Within r2SCAN, PoS2 (No. 225) is found to have a cell volume per atom of 24.5 Å³ per atom.

The (010) surface of Rb2TiBr4I2 (C2/m) (3.7 Å film) was studied in N12-SX, where its ionization energy equals 6.54 eV.

Cu2AuY3Mg3(10-10) surface (No. 189) (film thickness 6.4 Å) was studied in PBEsol, where its theoretical Eg equals 0.00 eV.

Within PBEsol, Ir_Co in CaF2-type CoSi2 (1 out of 8) is found to have a substitution energy E_sub of 0.28 eV.

As_P in Ga2PSb (No. 122) (1 out of 10) was studied in r2SCAN+SOC (remark: doubtful: it includes the strain energy of another functional's geometry), where its substitution energy E_sub equals 0.08 eV.

CuNi2(001) surface (No. 15) (film thickness 6.1 Å) was studied in r2SCAN, where its surface formation energy equals 1.85 J/m².

Li_In in NaCl-type InAs (1 out of 16) was studied in r2SCAN, where its unit-cell parameter a equals 5.674 Å, its average nearest-neighbor distance at the 6-coordinate dopant site equals 2.922 Å and its volumetric strain based on volume per atom equals -0.529 %.

Al10CuNiMo4 (No. 47) was studied in r2SCAN, where its unit-cell parameter a equals 3.751 Å, its unit cell dimension b equals 7.499 Å and its unit-cell parameter c equals 8.197 Å.

Within PBEsol, W4VSi10(010) surface (No. 69) (film thickness 7.8 Å) is found to have a DOS within ~0.2 eV of EF of 0.680 states/eV per atom.

Within PBEsol, a neutral Au vacancy (site 3 of 3) in Cs4Au3Ag (Pmm2) (32-atom cell, from the pure elements) is found to have an energy of formation of 0.40 eV.

SnCd6O8 (No. 225) was studied in SevenNet-l3i5 (machine-learned potential), where its bulk elastic modulus equals 112 GPa.

P_S (site 2 of 2) in GaY4AsS2 (No. 10) (1 out of 8) was studied in LDA, where its DOS within ~0.4 eV of EF equals 0.373 states/eV per atom.

Within LDA, V4CrMn (P4/mmm) is found to have a DOS within ~0.4 eV of EF of 0.898 states/eV per atom.

SnGe5 (P21/m) was studied in vdW-DF2, where its DOS within ~0.4 eV of EF equals 0.071 states/eV per atom.

stishovite (SiO2) was studied in PBEsol, where its direction-averaged hole mass mh (harmonic mean) equals 1.223 m_0.

Within PET-OMat-S (machine-learned potential), In2Ag2MgSr (No. 164) is found to have a Voigt–Reuss–Hill shear modulus of 16.46 GPa, a Young's modulus E in the Hill approximation of 43.57 GPa, an elastic stiffness coefficient c11 of 82.69 GPa, an elastic stiffness coefficient c12 of 48.38 GPa, an elastic stiffness coefficient c13 of 20.28 GPa and an elastic stiffness coefficient c33 of 51.31 GPa.